Calculated properties

V_O with added F near the a-SiO₂/a-InGaZnO₄ interface (model 2) (5.7 Å deep in a-SiO₂, measured from interface 1) was studied in hybrid DFT (HSE06) (remark: one site in one model; shallow levels aren't counted), where its stable charge state across the a-InGaZnO₄ band gap equals 1 e.
Within hybrid DFT (HSE06), interstitial hydrogen near the interface between amorphous Al₂O₃ and the underlying amorphous InGaZnO₄ (6.5 Å inside a-InGaZnO₄ from interface 2, coordinated by 1 O (q = +1) or 2 Zn (q = -1)) (remark: one site in one model; shallow levels aren't counted) is found to have a stable charge state across the a-InGaZnO₄ band gap of 1 e.
Within hybrid DFT (HSE06), interstitial hydrogen near the interface between amorphous HfO₂ and the underlying amorphous InGaZnO₄ (on the a-InGaZnO₄ side, 6.8 Å from interface 1, bonds to O: 1 at charge +1, 1 at charge -1) (remark: one site in one model; shallow levels aren't counted) is found to have a stable charge state across the a-InGaZnO₄ band gap of 1 e.